| Compound | Space group | Case | Method | Remark | Result | experiment |
|---|---|---|---|---|---|---|
| tetragonal CaTiO3 | I4/mcm | (110) surface | r2SCAN | - | surface energy 1.24 J/m2 | - |
| La2C2F | C2/m, monoclinic | - | r2SCAN | - | density 6.04 g/cm³; energy above competing phases 11 meV/atom; cohesive energy 6.24 eV/atom; states at Fermi level 0.34 per eV per atom | - |
| Ti2VIn | P4/mmm | - | PBEsol | - | bulk modulus 126 GPa | - |
| Sr2Pt4Si2As | I-4m2, tetragonal | - | r2SCAN | - | calculated band gap 0.00 eV | - |
| AgPdO2 | P2/m, monoclinic | - | r2SCAN | - | shear modulus 35 GPa; Young's modulus 97 GPa | - |
| PrFeGe3 | I4mm | - | r2SCAN | - | mean energy of a set of vacancies 1.49 eV | - |
| Cu4Mo5O17 | P-1, triclinic | - | DD-RSH-CAM with spin-orbit coupling | - | calculated excess of the least direct gap over the band gap by DD-RSH-CAM 0.01 eV | - |
| Pr5Bi4Te | I4/m, tetragonal | - | r2SCAN | 4f moments left out | magnetic moment 0.00 μB/atom | - |
| BiScO4 | I4_1md, tetragonal | - | the study of doping limits (r2SCAN, against HSE06's band edges) | - | p-type doping limit above the valence-band top 1.31 eV; n-type doping limit below the conduction-band bottom -0.71 eV | - |
| FePt5Ga2 | Cmmm, orthorhombic | - | r2SCAN | - | largest atomic moment 3.35 μB; magnetisation 0.00 T; size of the spin polarisation at Fermi level 0.00 %; lead of parallel spins over the best other order -7 meV per magnetic atom | - |
| HgZn2S3 | Imm2, orthorhombic | - | r2SCAN+rVV10 | - | formation energy -0.71 eV/atom | - |
| ordered LiIn0.5Al0.5Te2 | I-4, tetragonal | (1 1 0) surface plane | the study of adsorption in HSE06+D4 (starting from r2SCAN's structures) | - | adsorption energy of CO by HSE06+D4 -0.51 eV | - |
| indium monoarsenide | - | - | HSE06+D3 | - | calculated least direct gap 0.60 eV; calculated band gap with spin-orbit coupling 0.47 eV; density 5.76 g/cm³; energy above competing phases -219 meV/atom | band gap = 0.35 eV (bulk), band gap = 0.36 eV (cubic, 300 K), density = 5.66 g/cm³ (sphalerite) |
| Sr4MnTi3O12 | Im-3m, cubic | - | r2SCAN+U | - | volume 11.7 Å³/atom | - |
| CsCd4As3 | P4/mmm, tetragonal | - | r2SCAN+rVV10 | - | density 6.14 g/cm³; energy above competing phases -11 meV/atom; cohesive energy 2.26 eV/atom | - |
| Fe12SiB5 | Immm, orthorhombic | - | r2SCAN | - | calculated band gap 0.00 eV | - |
| orthorhombic silicon diarsenide | Pbam, orthorhombic | - | r2SCAN+rVV10 | - | exfoliation energy 19.6 meV/Å² | - |
| La4Pb3 | I-43d, cubic | (2 1 1) surface plane | PBEsol | - | surface energy 0.95 J/m2 | - |
| calcium yttrium oxoborate | Cm, monoclinic | - | HSE06 | - | calculated least direct gap 6.20 eV; density 3.28 g/cm³; energy above competing phases -3 meV/atom | density = 3.269 g/cm³ |
| gamma-Si3N4 | Fd-3m | - | HSE06 | - | least vertical distance from the electrons' band to the next, near its edge, in HSE06, up to 5 eV 0.01 eV | - |
| Gd8Ga7BO24 | P-1 | - | r2SCAN | the magnetic order is undecided | magnetic moment 0.00 μB/atom | - |
| Y4BSe3 | R-3m, rhombohedral | - | r2SCAN | - | formation energy -1.60 eV/atom | - |
| Sc5Rh2In4 | Pbam, orthorhombic | - | r2SCAN | - | magnetic moment 0.00 μB/atom | - |
| Y2Ge3O9 | P6_3/m, hexagonal | - | r2SCAN | without LO-TO splitting | highest zone-center phonon 923 cm-1 | - |